{"formula": "reaction AlH3(N(CH3)3)* → AlH3* + N(CH3)3* on Al/Co-terminated CoAl(110) precovered with 3.3 CH2CHCH2 per nm²", "case": "surface cell area 0.91 nm²", "xc": "rev-vdW-DF2", "remark": "this method missed its lab check on clean surfaces' barriers; only an estimate, as no saddle converged", "intrinsic activation energy of the surface step, from the adsorbed reactant [eV]": 0.45, "TS energy vs. gas-phase reactant [eV]": -2.30}
{"formula": "SiCl3–Cl bond-breaking step SiCl4* → SiCl3* + Cl* on Si-terminated NbSi2(10-12) with 3.9 CH3O nm⁻² preadsorbed", "case": "surface cell area 1.53 nm²", "xc": "rev-vdW-DF2", "remark": "this method missed its lab check on clean surfaces' barriers", "intrinsic activation energy of the surface step, from the adsorbed reactant [eV]": 0.44, "TS energy vs. gas-phase reactant [eV]": 0.04, "ΔΔE_TS (covered − clean, each vs. gas phase) [eV]": 0.00}
{"formula": "splitting of chemisorbed SiF3CH3 into adsorbed SiF2CH3 and a fluorine adatom on Si-terminated Mo5Si3(110)", "xc": "optB88-vdW//rev-vdW-DF2", "remark": "the same calculation in rev-vdW-DF2 missed its lab check", "intrinsic activation energy of the surface step, from the adsorbed reactant [eV]": 1.01, "TS energy vs. gas-phase reactant [eV]": 0.61}
{"formula": "H abstraction from CH3OH* forming CH2OH* and H* on Rh(111) functionalized with 1.3 acac per nm²", "case": "1.57 nm² cell, acac: acetylacetonate", "xc": "RPBE//rev-vdW-DF2", "intrinsic activation energy of the surface step, from the adsorbed reactant [eV]": 0.92, "reverse activation energy relative to the separately adsorbed products [eV]": 0.71}
{"formula": "SiF2I2* → SiFI2* + F* on Co/Si-terminated CoSi2(110)", "xc": "rev-vdW-DF2", "remark": "this method missed its lab check; the path may rise further; only an estimate, as no saddle converged", "intrinsic activation energy of the surface step, from the adsorbed reactant [eV]": 0.05, "TS energy vs. gas-phase reactant [eV]": -0.77}
{"formula": "the reaction Ru(C6H6)(chd)* → Ru(chd)* + C6H6* on Al-terminated RuAl(100) precovered with 4.3 C2H5 per nm²", "case": "1.61 nm² cell, chd: 1,3-cyclohexadiene", "xc": "rev-vdW-DF2", "remark": "this method missed its lab check on clean surfaces' barriers; the barrier may be too high, as the path starts above the reactants' lowest state; the saddle has no imaginary mode on a rigid slab", "intrinsic activation energy of the surface step, from the adsorbed reactant [eV]": 1.90, "TS energy vs. gas-phase reactant [eV]": 1.38}
{"formula": "SiH3N(CH3)2* dissociation into SiH2N(CH3)2* and H* on the Si-terminated (112) surface of tetragonal WSi2 with 12.9 preadsorbed O atoms per nm²", "case": "surface cell area 1.24 nm²", "xc": "r2SCAN+rVV10//rev-vdW-DF2", "remark": "the same calculation in rev-vdW-DF2 missed its lab check on clean surfaces' barriers; the surface itself rearranges; may include a further rebuilding of the surface", "intrinsic activation energy of the surface step, from the adsorbed reactant [eV]": 1.37, "ΔΔE_TS (covered − clean, each vs. gas phase) [eV]": 0.75}
{"formula": "the reaction CH3C(CH)O* → CH2C(CH)O* + H* on Al/Cu-terminated η2-CuAl(001) (axes b < c < a)", "xc": "RPBE//rev-vdW-DF2", "intrinsic activation energy of the surface step, from the adsorbed reactant [eV]": 1.59}